Calculated properties

Calculations on orthorhombic La₂Pt₃Si (space group Pmm2) with r2SCAN yield a mass per unit volume of 11.02 g/cm3, an energy above the lowest-energy combination of other phases of 38 meV atom⁻¹, an energy of cohesion of 6.13 eV atom⁻¹ and a total density of states (TDOS) at E_F of 0.53 per eV per atom. Calculations on tetragonal HfMoO₄ (space group I4₁/amd) with r2SCAN+U yield a mass per unit volume of 8.98 g/cm3 and an energy above the lowest-energy combination of other phases of 50 meV atom⁻¹. With r2SCAN, we obtain for Ni2Ga2Si (space group P-3m1) a mass per unit volume of 7.27 g/cm3, an energy above the lowest-energy combination of other phases of 22 meV atom⁻¹, an energy of cohesion of 4.33 eV atom⁻¹ and a total density of states (TDOS) at E_F of 0.24 per eV per atom. Calculations on orthorhombic W₅Al (space group Cmmm) with revTPSS yield a mass per unit volume of 16.93 g/cm3 and a total density of states (TDOS) at E_F of 0.46 per eV per atom. Calculations on BaIn2Te4 (space group Cccm) with r2SCAN+rVV10 yield a mass per unit volume of 5.51 g/cm3, an energy above the lowest-energy combination of other phases of -56 meV atom⁻¹ and an energy of cohesion of 3.46 eV atom⁻¹. With r2SCAN, we obtain for cubic WSi (space group P2₁3) a mass per unit volume of 12.26 g/cm3, an energy above the lowest-energy combination of other phases of 78 meV atom⁻¹, an energy of cohesion of 6.48 eV atom⁻¹ and a total density of states (TDOS) at E_F of 0.52 per eV per atom. With r2SCAN+rVV10, we obtain for tetragonal AcIr₂In₂ (space group P4/nmm) a mass per unit volume of 12.35 g/cm3, an energy above the lowest-energy combination of other phases of 61 meV atom⁻¹, an energy of cohesion of 5.35 eV atom⁻¹ and a total density of states (TDOS) at E_F of 0.41 per eV per atom. Calculations on scheelite HfGeO₄ with r2SCAN yield a mass per unit volume of 8.44 g/cm3, an energy above the lowest-energy combination of other phases of -18 meV atom⁻¹ and an energy of cohesion of 6.43 eV atom⁻¹. With r2SCAN, we obtain for trigonal YZr₂N₃ (space group P3̄m1) a mass per unit volume of 6.79 g/cm3, an energy above the lowest-energy combination of other phases of 9 meV atom⁻¹, an energy of cohesion of 6.94 eV atom⁻¹ and a total density of states (TDOS) at E_F of 0.26 per eV per atom. Calculations on trigonal Sb₃TeS₂ (space group P3̄m1) with r2SCAN+rVV10 yield a mass per unit volume of 5.56 g/cm3, an energy above the lowest-energy combination of other phases of 48 meV atom⁻¹, an energy of cohesion of 3.01 eV atom⁻¹ and a total density of states (TDOS) at E_F of 0.034 per eV per atom. Calculations on rhombohedral Ca₃Ti₅O₁₂ (space group R3̄c) with r2SCAN+U yield a mass per unit volume of 3.67 g/cm3 and an energy above the lowest-energy combination of other phases of 9 meV atom⁻¹. Calculations on monoclinic NiWO₄ with r2SCAN+U yield a mass per unit volume of 7.91 g/cm3 and an energy above the lowest-energy combination of other phases of -62 meV atom⁻¹. With r2SCAN+rVV10, we obtain for BaPd2S3 (space group P21/m) a mass per unit volume of 5.27 g/cm3, an energy above the lowest-energy combination of other phases of 97 meV atom⁻¹ and an energy of cohesion of 4.41 eV atom⁻¹. Calculations on tetragonal CaGa₂Al₂ (space group I4/mmm) with r2SCAN yield a mass per unit volume of 3.94 g/cm3, an energy above the lowest-energy combination of other phases of -36 meV atom⁻¹, an energy of cohesion of 3.39 eV atom⁻¹ and a total density of states (TDOS) at E_F of 0.31 per eV per atom. With r2SCAN, we obtain for LaAsO4 (space group I41/amd) a mass per unit volume of 5.13 g/cm3, an energy above the lowest-energy combination of other phases of 15 meV atom⁻¹ and an energy of cohesion of 5.62 eV atom⁻¹. With r2SCAN+rVV10, we obtain for orthorhombic CuAlSeS (space group I2₁2₁2₁) a mass per unit volume of 4.24 g/cm3, an energy above the lowest-energy combination of other phases of 8 meV atom⁻¹ and an energy of cohesion of 4.26 eV atom⁻¹.